Formula; Case; Functional; Remark; a_iso(¹⁴N) [MHz]; Nitrogen-14 anisotropic hyperfine parameter (A∥ − a)/2 [MHz]
beta-silicon nitride; (Mg(Si)–V(N)) defect complex, charge 0, spin 1/2, on the N site with 3 Si at a mean 1.73 Å, about Cs symmetry, nucleus: N with 3 Si at 1.69 to 1.76 Å, 3.76 Å from the atom with the most spin, mean of 2 alike; r2SCAN on HSE06 geometries; "this charge is never the stable one; in a test radical the isotropic part was over 25% off the all-electron value"; 6.91; 1.78